Task: estimate the r²SCAN+rVV10 result for one Fe atom on free-standing pristine monolayer InSe (where it lands) (remark: the spin state depends on the k-mesh).
Answer: Hirshfeld magnetic moment of Fe 2.93 Bohr magnetons and total magnetic moment 4 Bohr magnetons